Simulation summary

LuFe4As2 (P42/mnm, tetragonal), (221) slab by r2SCAN meta-GGA -> surface formation energy 1.34 J m⁻²
Mn3Si (trimanganese silicide) (Pm-3n, cubic), (100) slab by r2SCAN meta-GGA -> surface formation energy 1.72 J m⁻²
B6Se (R-3m), (02-21) surface by r2SCAN meta-GGA -> surface formation energy 1.63 J m⁻²
MnCr2VTe6 (I41/amd, tetragonal), (110) slab by r2SCAN meta-GGA -> surface formation energy 0.40 J m⁻²
BeSnAsP (Cc, monoclinic), (221) slab by r2SCAN meta-GGA -> surface formation energy 0.94 J m⁻²
CaBe(CO3)2 (Pc, monoclinic), (010) slab by r2SCAN meta-GGA -> surface formation energy 0.53 J m⁻²
Tb6CrTe2 (P-62m, hexagonal), (11-20) slab by r2SCAN meta-GGA -> surface formation energy 0.84 J m⁻²
SbAs3Te6 (P21/m, monoclinic), (001) slab by r²SCAN+rVV10 -> surface formation energy 0.21 J m⁻²
CaY2S4 (Cmmm, orthorhombic), (021) slab by r²SCAN+rVV10 -> surface formation energy 0.63 J m⁻²
CuZnSiPSe2 (I-42d), (001) surface by r²SCAN+rVV10 (remark: may be polar) -> surface formation energy 1.39 J m⁻²
FrRbKAs (F-43m, cubic), (331) slab by r2SCAN meta-GGA (remark: perhaps lowered by a distortion) -> surface formation energy 0.22 J m⁻²
PbO2 (Fm-3m), (211) surface by r²SCAN+rVV10 (remark: perhaps lowered by a distortion) -> surface formation energy 0.91 J m⁻²
Cr2FeP3 (Pnma, orthorhombic), (101) slab by r2SCAN meta-GGA -> surface formation energy 1.74 J m⁻²
Fr4SrCdPo4 (I222, orthorhombic), (010) slab by r²SCAN+rVV10 -> surface formation energy 0.17 J m⁻²
Zr2IrPd5 (P4/mmm, tetragonal), (112) slab by r2SCAN meta-GGA -> surface formation energy 1.99 J m⁻²
Ba6MgF14 (R-3, rhombohedral), (0001) slab by r2SCAN meta-GGA -> surface formation energy 0.31 J m⁻²
ZrWN2 (P21/m), (10-1) surface by r2SCAN meta-GGA -> surface formation energy 1.02 J m⁻²
Mn2Fe5 (P-1), (110) surface by r2SCAN meta-GGA -> surface formation energy 2.31 J m⁻²
pyrite-type germania, (111) slab by r2SCAN meta-GGA -> surface formation energy 0.80 J m⁻²
NbWMn4 (P63mc), (11-20) surface by r2SCAN meta-GGA -> surface formation energy 2.26 J m⁻²
Fe5Si3 (Pbam), (010) surface by r2SCAN meta-GGA -> surface formation energy 1.79 J m⁻²
HfTi5Cr6Ge6 (Amm2, orthorhombic), (110) slab by r2SCAN meta-GGA -> surface formation energy 1.98 J m⁻²
Cr3CoNiSiC (F-43m, cubic), (111) slab by r2SCAN meta-GGA -> surface formation energy 2.37 J m⁻²
PbSn2 (C2/m, monoclinic), (001) slab by r2SCAN meta-GGA -> surface formation energy 0.55 J m⁻²